[r²SCAN] ZrV3N4 in Pm-3m: calculated band gap = 0.0 eV
[PBEsol+DMFT] KCrS2 in R3m, neutral O interstitial, 28-atom cell: largest lasting moment of a d shell in the paramagnet = 3.174 μB, largest instantaneous moment of a d shell = 3.375 μB